DFT results

gaseous AlOCl2, name: dichlorooxoaluminium by binary-encounter-Bethe (BEB) theory on Hartree-Fock orbitals with an ωB97M-V threshold (remark: not checked against measurements) → total electron-impact ionization cross section at 200 eV 7.22 Å², total electron-impact ionization cross section at 500 eV 4.23 Å², total electron-impact ionization cross section at 1000 eV 2.56 Å²